First-principles data

MgCuZn4O6 (P3m1), +1.5% biaxial strain in the (0001) plane by MACE-MPA-0 (machine-learned potential) -> strain-induced change in total energy 3.364 meV/atom, mean in-plane normal stress in the tension-positive convention 2.863 GPa
Mg2ZnO3 (magnesium zinc oxide) (P-3m1), -3.6% uniaxial strain along [0001] by r2SCAN -> strain-induced change in total energy 12.11 meV/atom, σ_uniaxial (tensile > 0) -11.27 GPa